Calculations on GeSi4C [P3m1] with optB86b-vdW yield a density of states within about 0.4 eV of the Fermi level of 0.124 states/eV per atom.
With DFT (PBEsol), we obtain for a neutral Ti antisite on the Si site (site 3 of 4) in ordered Hf0.5Ti0.5Si2 [Amm2] (30-atom host supercell) a density of states within about 0.4 eV of the Fermi level of 0.379 states/eV per atom.
With r2SCAN meta-GGA, we obtain for Te at the P position (site 2 of 4) in GaAl5As2P4 [Cm] (1 out of 12) a density of states within about 0.4 eV of the Fermi level of 0.137 states/eV per atom.
With DFT-LDA, we obtain for a neutral Li vacancy defect in Li2Y [Fd-3m] (24-atom host supercell) (remark: doubtful: the average over energy may be far from the value at the Fermi level itself, and can even change the other way) a density of states within about 0.4 eV of the Fermi level of 0.992 states/eV per atom.
Calculations on rock-salt lanthanum monoselenide [Fm-3m] with WC yield a density of states within about 0.4 eV of the Fermi level of 0.533 states/eV per atom.
With DFT-LDA, we obtain for InAl2BSb4 [R3m] (remark: doubtful) a density of states within about 0.4 eV of the Fermi level of 0.085 states/eV per atom.
Calculations on Pt3NiSi4 [Cm] with revTPSS yield a density of states within about 0.4 eV of the Fermi level of 0.248 states/eV per atom.
Calculations on a neutral Sn vacancy defect in ordered Sn0.25Si0.25Ge0.5 [P3m1] (36-atom host supercell) with r2SCAN meta-GGA yield a density of states within about 0.4 eV of the Fermi level of 0.184 states/eV per atom.
With rev-vdW-DF2, we obtain for neutral O in an interstitial position in germanium(IV) selenide (GeSe2) [P-3m1] (27-atom host supercell) (remark: doubtful: the average over energy may be far from the value at the Fermi level itself, and can even change the other way) a density of states within about 0.4 eV of the Fermi level of 0.298 states/eV per atom.
With DFT (PBEsol), we obtain for a neutral O interstitial in Ti2AlN [P63/mmc] (32-atom cell) a density of states within about 0.4 eV of the Fermi level of 0.429 states/eV per atom.
With DFT (PBE), we obtain for a neutral Cu vacancy in Hf2CoCu [P4/mmm] (32-atom cell) a density of states within about 0.4 eV of the Fermi level of 0.892 states/eV per atom.
With r2SCAN meta-GGA, we obtain for α-zirconium monosilicide [Pnma] (-0.75% biaxial strain in the (010) plane) a density of states within about 0.4 eV of the Fermi level of 0.288 states/eV per atom.
With r2SCAN+D3(BJ), we obtain for cubic Laves phase Au2Na a density of states within about 0.4 eV of the Fermi level of 0.252 states/eV per atom.
With rVV10, we obtain for Bi substituting for Sn in SnGeTe2 [Pmn21] (12.5% Bi) a density of states within about 0.4 eV of the Fermi level of 0.140 states/eV per atom.
With DFT-LDA, we obtain for Sn at the Ti position (site 2 of 2) in ordered Zr0.5Ti0.5N [Cmmm] (25% Sn substitution) a density of states within about 0.4 eV of the Fermi level of 0.312 states/eV per atom.
Calculations on a neutral Ni vacancy defect (site 2 of 4) in FePtPd2Ni4 [Pmm2] (32-atom simulation cell, -0.5% equibiaxial strain parallel to (010), a {100} plane of the underlying tetragonal lattice) with DFT (PBEsol) yield a density of states within about 0.4 eV of the Fermi level of 1.115 states/eV per atom, a spin polarisation near the Fermi level of -39.52 %, a net spin moment of the cell of 23.87 μB and a largest spin moment on one atom of 2.939 μB.